{"compound": "YSc5N6", "space_group": "P2/m", "system": "Al substituting for Sc (site 1 of 3), 1 in 10", "method": "DFT (PBEsol)", "calculated energy separation between the highest filled and lowest empty states [eV]": 0.000}
{"compound": "CdHg2Se3", "space_group": "P3m1, no. 156", "method": "hybrid DFT (HSE06)", "calculated energy separation between the highest filled and lowest empty states [eV]": 0.282}
{"compound": "Mo8S4AsTe11", "space_group": "P3m1", "method": "r2SCAN+rVV10", "calculated energy separation between the highest filled and lowest empty states [eV]": 0.000}
{"compound": "Mg4CdCuO6", "space_group": "P2/m, no. 10", "method": "PBEsol0", "calculated energy separation between the highest filled and lowest empty states [eV]": 3.617, "largest on-site spin moment [μ_B]": 0.699}
{"compound": "In2PAs", "space_group": "P-4m2", "system": "Pb substituting for In (next to 4 P), 12.5% Pb", "method": "DFT-LDA", "calculated energy separation between the highest filled and lowest empty states [eV]": 0.000}
{"compound": "WMoO6", "space_group": "P4cc, no. 103", "system": "vanadium substituting for tungsten, substitution level 1/4", "method": "DFT (r2SCAN)", "calculated energy separation between the highest filled and lowest empty states [eV]": 0.000}
{"compound": "alpha-cristobalite GeO2", "space_group": "P4_12_12, no. 92", "system": "neutral missing germanium atom (v_Ge), 24-atom simulation cell", "method": "HSE06@PBE", "calculated energy separation between the highest filled and lowest empty states [eV]": 2.742, "total magnetic moment per cell [μ_B]": 4, "largest on-site spin moment [μ_B]": 0.597}
{"compound": "B6N5P", "space_group": "R3", "system": "neutral P-on-B antisite (site 1 of 4), 48-atom cell", "method": "mBJ", "calculated energy separation between the highest filled and lowest empty states [eV]": 2.313}
{"compound": "GaBSb2", "space_group": "P-4m2", "system": "neutral Sb interstitial, 32-atom cell", "method": "TPSS", "calculated energy separation between the highest filled and lowest empty states [eV]": 0.000}
{"compound": "Sb4SeTe5", "space_group": "Cm, no. 8", "system": "silicon substituting for antimony (Si_Sb) (site 3 of 4), 12.5% Si doping", "method": "DFT (PBEsol)", "calculated energy separation between the highest filled and lowest empty states [eV]": 0.000}
{"compound": "β-PbO2", "method": "DFT (PBE)", "calculated energy separation between the highest filled and lowest empty states [eV]": 0.040}
{"compound": "GaAlS3", "space_group": "P-1, no. 2", "system": "neutral sulfur antisite on the aluminum site (S_Al), 30-atom simulation cell", "method": "HSE06+D3(BJ)", "calculated energy separation between the highest filled and lowest empty states [eV]": 1.081, "total magnetic moment per cell [μ_B]": 1, "largest on-site spin moment [μ_B]": 0.283}